We ran r2SCAN+rVV10 on a freestanding (100)-oriented ZrO$_2$ thin film 6 cation layers thick, cut from the ferroelectric orthorhombic Pca2_1 phase (polar axis c, with 1 × (O replaced by NH) on each face per 26 Å² cell) (remark: not checked against measurements; the bare film is only metastable; sensitive to the arrangement of H) and found that its change in ionisation energy from the bare film (from the bulk band edge, mean of both faces) is -1.02 eV.